Simulation summary

compound	symmetry	system	functional	remark	result
Ti3Mo4RuN8	Cm	neutral missing nitrogen atom (site 3 of 8), 32-atom simulation cell	r2SCAN	-	mean outward shift of the defect site's first shell of neighbours 0.021 Å; largest shift of a host atom 0.112 Å
M'-YTaO4	P2/c	Cd substituting for Y, 1 in 4	OFR2	doubtful: it includes the strain energy of another functional's geometry	substitution energy 8.88 eV
La6IrSn2(10-10) surface	P-62m	d_slab = 7.3 Å	r2SCAN	-	density of states within about 0.2 eV of the Fermi level 1.095 states/eV per atom
Ca2GaAl2	C2/m	zinc substitutional on gallium, 1/6 substitution	HSE06	-	density of states within about 0.4 eV of the Fermi level 0.370 states/eV per atom
ordered Ba0.5Sr0.25Ca0.25	P4/mmm	yttrium substitutional on strontium, 1/8 substitution	r2SCAN	-	substitution energy 0.70 eV
Li4Ca3Si2N6	C2/m	neutral Li-on-Ca antisite (8-fold site), 30-atom cell	r²SCAN+D3(BJ)	doubtful: the moment doesn't fit the electron count, so bands are partly filled on this k-mesh	net spin moment of the cell 0.669 μB; largest spin moment on one atom 0.050 μB
MgGa5	C2/m	neutral boron interstitial defect, 36-atom simulation cell	r²SCAN+rVV10	-	density of states within about 0.4 eV of the Fermi level 0.338 states/eV per atom
La3LuCr4C2Si4	Amm2	-	r2SCAN	-	mean distance from Lu to its nearest neighbour 2.318 Å